Simulation summary

Ag1 Cl2 Cu1 Pt2 Sb4 Sr5 (P3m1, no. 156); r²SCAN+rVV10; net magnetic moment 0.00 μB/atom
C9 La4 (R3c, no. 161); DFT-r2SCAN; net magnetic moment 0.00 μB/atom
ordered BeGa0.5Al1.5O4 (P21/c, no. 14); DFT-r2SCAN; net magnetic moment 0.00 μB/atom
C2 In1 Li1 (R-3m, no. 166); DFT-r2SCAN; net magnetic moment 0.00 μB/atom
Ga1 Sb1 Te1 Zn1 (R3m, no. 160); r²SCAN+rVV10; net magnetic moment 0.00 μB/atom
Sb1 Ta1 W1 (P4/nmm, no. 129); DFT-r2SCAN; net magnetic moment 0.00 μB/atom
Sr16CuHf15O45F3 (R3); DFT-r2SCAN; net magnetic moment 0.00 μB/atom
N5 Sc4 Zr1 (Immm, no. 71); r²SCAN+rVV10; net magnetic moment 0.00 μB/atom
Co2 Si1 Zn1 (P4/mmm, no. 123); DFT-r2SCAN; net magnetic moment 0.00 μB/atom
MgTaN2 (P63/mmc); DFT-r2SCAN; net magnetic moment 0.00 μB/atom
Ba5 O15 W4 (P-3m1, no. 164); DFT-r2SCAN (remark: the magnetic order is undecided); net magnetic moment 0.01 μB/atom
Ge1 Ni4 O6 (P-3m1, no. 164); r²SCAN+U (remark: the magnetic order is undecided); net magnetic moment 0.18 μB/atom